We ran AM05 on hexagonal MgSc<sub>2</sub>C<sub>2</sub> in P-6m2 ((0001) plane strained biaxially by +1%, remaining dimensions unchanged) and found that its elastic strain energy is 2.250 meV/atom and its mean in-plane normal stress in the tension-positive convention is 2.423 GPa.
When rhombohedral Mn<sub>2</sub>Co<sub>4</sub>SiSb in R-3m is calculated with PET-OMat-S (machine-learned potential), the elastic stiffness c44 is 70.03 GPa.
When monoclinic In<sub>2</sub>AlPAs<sub>2</sub> in Cm (under uniaxial strain of +0.8% in the [010] direction) is calculated with LDA, the reciprocal of the direction-averaged inverse hole effective mass is 0.123 m₀, the elastic strain energy is 0.393 meV/atom and the σ<sub>uniaxial</sub> (tensile > 0) is 0.732 GPa.
We ran PET-OMAD-S (machine-learned potential) on monoclinic Sc<sub>3</sub>Al<sub>2</sub>N<sub>5</sub> in C2/m (remark: without LO-TO splitting) and found that its highest phonon wavenumber at q = 0 (without LO–TO splitting) is 724 cm-1.
We ran LAK on monoclinic Sn<sub>3</sub>Si<sub>5</sub> in Pm and found that its computed band gap is 0.8 eV.
When tetragonal CoCuIn<sub>2</sub> in P4/mmm is calculated with PBE (remark: not the ground state), the computed band gap is 0.0 eV.
When monoclinic Ag<sub>3</sub>Cu<sub>3</sub>Sn<sub>2</sub> in Pm ((001) plane strained biaxially by +2%, remaining dimensions unchanged) is calculated with PBE+D3, the density of states within about 0.2 eV of the Fermi energy is 0.273 states/eV per atom.
We ran LDA on Ta in Fm-3m and found that its density of states within about 0.2 eV of the Fermi energy is 1.205 states/eV per atom, its mean carrier speed at the Fermi energy is 5.822 10⁵ m/s and its energy relative to the body-centred cubic (bcc) structure is 287.2 meV/atom.
When monoclinic Pt<sub>8</sub>GeSi<sub>7</sub> in Pm (+2.4% biaxial strain parallel to (001)) is calculated with LDA, the density of states within about 0.4 eV of the Fermi energy is 0.290 states/eV per atom.
We ran SevenNet-0 (machine-learned potential) on Rb2SrSnBr6 in P21/c and found that its atomic volume is 39 A^3/atom.
We ran PBE on zinc-blende copper monochloride in F-43m and found that its computed minimum direct band gap is 0.509 eV. In the lab, it shows a band gap of 3.4 eV (direct).
When hexagonal GeSb4Te7 in P-3m1 (+2.4% biaxial strain in the (0001) plane) is calculated with rev-vdW-DF2, the elastic strain energy is 7.464 meV/atom and the mean in-plane normal stress in the tension-positive convention is 1.553 GPa.